DFT results

Within DFT-r2SCAN, calcium-ferrite-type CaCo2O4 is found to have an elongation of the equilibrium shape of 1.07, a flatness of the equilibrium shape of 1.16, a mean surface energy of the equilibrium shape of 1.96 J/m² and a formation energy of a 5 nm particle of -1.762 eV per atom.
Within DFT-r2SCAN, Tb6C3Se2 (C2/m) is found to have an elongation of the equilibrium shape of 1, a flatness of the equilibrium shape of 1.065, a share of the equilibrium shape on its main form of face of 59 %, a mean surface energy of the equilibrium shape of 0.88 J/m², a formation energy of a 5 nm particle of -0.974 eV per atom and a sphericity of the equilibrium shape of 0.84.
Within DFT-r2SCAN, RbO2 (Immm) is found to have an elongation of the equilibrium shape of 1.11, a flatness of the equilibrium shape of 1.03, a share of the equilibrium shape on its main form of face of 65 %, a mean surface energy of the equilibrium shape of 0.15 J/m², a formation energy of a 5 nm particle of -0.911 eV per atom and a sphericity of the equilibrium shape of 0.80.
Hf4Co4Ge7 (I4/mmm) was studied in DFT-r2SCAN, where its elongation of the equilibrium shape equals 1, its flatness of the equilibrium shape equals 1.01, its share of the equilibrium shape on its main form of face equals 28.1 %, its mean surface energy of the equilibrium shape equals 1.76 J/m², its formation energy of a 5 nm particle equals -0.289 eV per atom and its sphericity of the equilibrium shape equals 0.97.
LiLa4RhO8 (Cmmm) was studied in DFT-r2SCAN, where its elongation of the equilibrium shape equals 1.04, its flatness of the equilibrium shape equals 1.27, its share of the equilibrium shape on its main form of face equals 85 %, its mean surface energy of the equilibrium shape equals 0.784 J/m², its formation energy of a 5 nm particle equals -2.926 eV per atom and its sphericity of the equilibrium shape equals 0.88.
La2Pt6Al (P-3m1) was studied in DFT-r2SCAN, where its elongation of the equilibrium shape equals 1, its flatness of the equilibrium shape equals 1.47, its share of the equilibrium shape on its main form of face equals 33 %, its mean surface energy of the equilibrium shape equals 1.268 J/m², its formation energy of a 5 nm particle equals -0.914 eV per atom and its sphericity of the equilibrium shape equals 0.92.
Within DFT-r2SCAN, Ba4YCuW2O12 (P4/mmm) (remark: with most of the surface rearranged) is found to have an elongation of the equilibrium shape of 1.09, a flatness of the equilibrium shape of 1, a mean surface energy of the equilibrium shape of 0.99 J/m², a formation energy of a 5 nm particle of -2.749 eV per atom and a sphericity of the equilibrium shape of 0.96.
Within r2SCAN+U, ilmenite-type ZnMnO3 is found to have an elongation of the equilibrium shape of 1, a flatness of the equilibrium shape of 2.17, a share of the equilibrium shape on its main form of face of 36 %, a mean surface energy of the equilibrium shape of 1.08 J/m², a formation energy of a 5 nm particle of -1.728 eV per atom and a sphericity of the equilibrium shape of 0.85.
Within DFT-r2SCAN, BaSn2Bi (Cm) is found to have an elongation of the equilibrium shape of 1, a flatness of the equilibrium shape of 1.159, a share of the equilibrium shape on its main form of face of 26 %, a mean surface energy of the equilibrium shape of 0.39 J/m², a formation energy of a 5 nm particle of -0.401 eV per atom and a sphericity of the equilibrium shape of 0.94.
Within r2SCAN+rVV10, In5Te (Cm) is found to have an elongation of the equilibrium shape of 1.08, a flatness of the equilibrium shape of 1.083, a share of the equilibrium shape on its main form of face of 57 %, a mean surface energy of the equilibrium shape of 0.38 J/m², a formation energy of a 5 nm particle of 0.010 eV per atom and a sphericity of the equilibrium shape of 0.86.
Within r2SCAN+rVV10, SrHgIn3 (I4mm) is found to have an elongation of the equilibrium shape of 1.15, a flatness of the equilibrium shape of 1, a mean surface energy of the equilibrium shape of 0.72 J/m², a formation energy of a 5 nm particle of -0.280 eV per atom and a sphericity of the equilibrium shape of 0.94.
ZrMoN2 (Pnma) was studied in DFT-r2SCAN, where its elongation of the equilibrium shape equals 1.05, its flatness of the equilibrium shape equals 1.02, its share of the equilibrium shape on its main form of face equals 30 %, its mean surface energy of the equilibrium shape equals 2.065 J/m², its formation energy of a 5 nm particle equals -1.104 eV per atom and its sphericity of the equilibrium shape equals 0.95.
rutile RhO2 was studied in DFT-r2SCAN, where its elongation of the equilibrium shape equals 1.1, its flatness of the equilibrium shape equals 1, its share of the equilibrium shape on its main form of face equals 45 %, its mean surface energy of the equilibrium shape equals 1.639 J/m², its formation energy of a 5 nm particle equals -0.816 eV per atom and its sphericity of the equilibrium shape equals 0.91.
Sc3SiTe2 (C2/m) was studied in r2SCAN+rVV10, where its elongation of the equilibrium shape equals 1, its flatness of the equilibrium shape equals 1, its share of the equilibrium shape on its main form of face equals 66 %, its mean surface energy of the equilibrium shape equals 0.73 J/m², its formation energy of a 5 nm particle equals -1.055 eV per atom and its sphericity of the equilibrium shape equals 0.81.
Within DFT-r2SCAN, ordered In1.5Al0.5O3 (R-3) is found to have an elongation of the equilibrium shape of 1, a flatness of the equilibrium shape of 1.02, a mean surface energy of the equilibrium shape of 1.35 J/m², a formation energy of a 5 nm particle of -2.059 eV per atom and a sphericity of the equilibrium shape of 0.91.
Sc2SiTe (R-3m) was studied in r2SCAN+rVV10, where its elongation of the equilibrium shape equals 1, its flatness of the equilibrium shape equals 1.03, its share of the equilibrium shape on its main form of face equals 93 %, its mean surface energy of the equilibrium shape equals 0.845 J/m², its formation energy of a 5 nm particle equals -0.912 eV per atom and its sphericity of the equilibrium shape equals 0.82.